First-principles data

## CsIBr2 (cesium dibromoiodide) [R-3m, No. 166]
DFT (r2SCAN) results
r2SCAN gap without the coupling: 2.40 eV

## ScCuCsTe3 [P21/m, No. 11]
r2SCAN+rVV10 results
mean Bader charge (Cs): 0.77 e
mean Bader charge (Cu): 0.21 e
mean Bader charge (Sc): 1.67 e
mean Bader charge (Te): -0.89 e

## Y2Fe3Ir [P63/mmc]
DFT (r2SCAN) results
site moments (Y): -0.39 μB
site moments (Fe): 2.83 μB
site moments (Ir): 0.47 μB

## PtCo5 [Cm, No. 8]
DFT (r2SCAN) results
states at the Fermi level: 0.77 per eV per atom

## Ba2Zn3GaGe4 [P-4m2]
DFT (r2SCAN) results
colour CIELAB (L*): 78
colour CIELAB (a*): 0.00
colour CIELAB (b*): -4
colour CIELAB (C*): 4

## Sc3InO [Pm-3m]
DFT (r2SCAN) results
elastic constant (C11): 187 GPa
elastic constant (C12): 64.9 GPa
elastic constant (C44): 73.2 GPa

## Cu2Ca [P6/mmm, No. 191]
DFT (r2SCAN) results
reflectance (450 nm): 53 %
reflectance (550 nm): 57 %
reflectance (633 nm): 59 %
reflectance (650 nm): 60 %

## C12H10N4O3 [P-1, No. 2]
r2SCAN+rVV10 results
energy above hull: 306 meV/atom
cohesive energy: 5.08 eV/atom
density: 1.58 g/cm³

## Ac2LiSbO6 [C2/m, No. 12]
DFT (r2SCAN) results
hole mass (at 12° from a): 1.4 m_e
hole mass (along b): 1.6 m_e
hole mass (at 12° from the normal to the ab plane): 3.1 m_e

## PdLa2O4 [Cmce, No. 64]
DFT (r2SCAN) results
mean Bader charge (La): 2.11 e
mean Bader charge (Pd): 0.78 e
mean Bader charge (O): -1.25 e

## C17H12F12N12 [I-4]
r2SCAN+rVV10 shifted to the HSE06 gap results
refractive index at long wavelengths: 1.61
electronic permittivity: 2.58
refractive index at 589 nm: 1.62
birefringence at long wavelengths: 0.081
birefringence at 589 nm: 0.087
Abbe number: 45

## InGd3O6 [Cmc21, No. 36]
DFT (r2SCAN) results
bulk over shear modulus: 2.36
longitudinal sound speed: 5.19 km/s
transverse sound speed: 2.70 km/s
mean sound speed: 3.02 km/s
Debye temperature: 370 K
minimum lattice thermal conductivity: 1.0 W/(m K)